We ran r²SCAN on a regular Hf–O bond near the HfO2/Si(001) interface (1.7 Å into the amorphous HfO2 from interface 1, the upper (001) face of Si against HfO2, total charge 0, reaction: among the atoms of Hf-O + HF, a step that breaks Si-O, O-Hf, O-H and Hf-F and forms Si-F, O-H and O-Hf) (remark: one path at one site in one model; a more direct path may be much lower; an end point may not be fully relaxed; not checked against measurements) and found that its forward barrier is 2.43 eV and its reverse barrier is 0.94 eV.
We ran HSE on a Si dangling bond (backed by three Si, a centre of the Pb family) near the interface of SiO2 on Si(001) (model 2) (1.1 Å into the Si from interface 1, total charge 0, reaction: Si-H → bare Si + H in a nearby bond) (remark: one path at one site in one model; this method missed its lab check) and found that its forward barrier is 2.67 eV, its reverse barrier is 0.69 eV and its reaction energy (final less initial state) is 1.98 eV.